{"compound": "α-cristobalite SiO2(101) terminated by 4.9 non-geminal single silanol groups per nm²", "system": "reaction O-Si(SiCl3)Cl2* + NH3 → O-Si(SiCl3)Cl(NH2)* + HCl (co-reactant's ligand exchange; following O-H* + Si2Cl6 → O-Si(SiCl3)Cl2* + HCl; the grafted Si is bonded to one O of the surface; SiCl3 = trichlorosilyl), 1.63 nm² supercell", "method": "ωB97M-V//r²SCAN+rVV10 with a CCSD(T) cluster correction", "remark": "not checked against measurements", "reactant adsorption energy (negative if bound) [eV]": -0.81, "ΔE_rxn from the separated reactants to the separated products [eV]": 0.15, "reaction energy from separated reactants to adsorbed products, before desorption [eV]": -0.16, "energy of desorption of the gaseous product [eV]": 0.31}
{"compound": "Br/Si(111) at a coverage of one Br on every top-layer Si atom", "system": "etch step (*Si)3SiBr + HF(g) → (*Si)3SiF + HBr(g) (HF replacing Br), cell area 1.15 nm²", "method": "HSE06-D3(BJ)//r²SCAN+rVV10", "remark": "not checked against measurements", "E_ads of the reactant (negative if bound) [eV]": -0.17, "ΔE (separated reactants → separated products) [eV]": 0.05, "reaction energy from separated reactants to adsorbed products [eV]": -0.24, "desorption energy E_des of the volatile product [eV]": 0.29}